[r2SCAN+rVV10] C14H13NOS [P21]: effective electron mass along a* = 2.7 mₑ, electron mass parallel to the c-axis = 40 mₑ
[DFT (r2SCAN)] Pt2MgSc2Y [P-3m1, #164]: Vzz(Y) = -3.45 ×10²¹ V/m², yttrium electric field gradient (EFG) asymmetry parameter = 0.00, Vzz(Sc) = 1.81 ×10²¹ V/m², scandium electric field gradient (EFG) asymmetry parameter = 0.00, abs(CQ) for Sc = 9.62 MHz, frequency of the uppermost Sc NQR line = 2.06 MHz
[r2SCAN shifted to the HSE06 gap] PuLiCs2F6 [Fm-3m, #225]: long-wavelength limit of the optical refractive index n∞ = 1.54, electronic dielectric constant = 2.37, refractive index n (λ = 589 nm) = 1.55, Abbe number Vd = 81, direct absorption edge (α = 1 μm⁻¹) = 6.56 eV, calculated absorption threshold measured from the band-gap energy = 2.49 eV
[DFT (r2SCAN)] MgCoIO6 [P312]: Vzz(O) = -13.2 ×10²¹ V/m², oxygen electric field gradient (EFG) asymmetry parameter = 0.92, abs(CQ) for O = 8.18 MHz, frequency of the uppermost O NQR line = 2.19 MHz